Calculated properties

pristine Ru(0001), reaction Ru(tmm)(CO)3 → C7H5O3Ru* + H* (by C-H scission; Ru(tmm)(CO)3 = tricarbonyl(trimethylenemethane)ruthenium) at a full inhibitor layer of butanoic acid (bound by nPrCOOH → C4H7O2* + ½ H2; 6.3 per nm²), less one molecule per cell,, slab cell with a surface area of 1.57 nm² by r2SCAN+rVV10 (remark: the inhibitors move aside, over an unknown barrier) → reacting C···H separation at the transition state 1.92 Å, reacting H···Ru separation at the transition state 1.60 Å, reacting C···Ru separation at the transition state 2.08 Å
pristine Cu(111), reaction Hf(NMe2)4 → C8H23HfN4* + H* (by C-H scission; Hf(NMe2)4 = tetrakis(dimethylamido)hafnium) at a full inhibitor layer of butanoic acid (bound by nPrCOOH → C4H7O2* + ½ H2; 6.1 per nm²), less one molecule per cell,, slab cell with a surface area of 1.48 nm² by r2SCAN+rVV10 (remark: an unconfirmed saddle; the inhibitors move aside, over an unknown barrier) → reacting C···H separation at the transition state 1.81 Å, reacting H···Cu separation at the transition state 1.91 Å, reacting C···Cu separation at the transition state 3.25 Å
W(110) surface covered by half a monolayer of oxygen on triply coordinated sites in a (2×1) pattern, reaction Ru(EtCp)2 → C14H17Ru* + H* (by C-H scission, on the surface's metal atoms; Ru(EtCp)2 = bis(ethylcyclopentadienyl)ruthenium) at a full inhibitor layer of (dimethylamino)trimethylsilane (bound by SiMe3(NMe2) → SiC3H9* + C2H6N*; 1.2 per nm²), less one molecule per cell,, slab cell with a surface area of 1.70 nm² by r2SCAN+rVV10 → reacting C···H separation at the transition state 1.57 Å, reacting H···W separation at the transition state 2.12 Å, reacting C···W separation at the transition state 2.27 Å